rev-vdW-DF2 run on Ta((CH3)3CN)(N(CH3)2)3 adsorbed on Al-terminated Al3Ta(110) finished: nearest surface Al distance from adsorbate Ta = 2.88 Å, shortest bond between an Ta atom of the adsorbate and an Ta atom of the surface = 2.96 Å, nearest surface Al distance from adsorbate N = 1.97 Å, d_max(C-C) within the adsorbate = 1.55 Å, longest Ta-N bond length in the adsorbate = 2.34 Å, longest C-N bond length in the adsorbate = 1.50 Å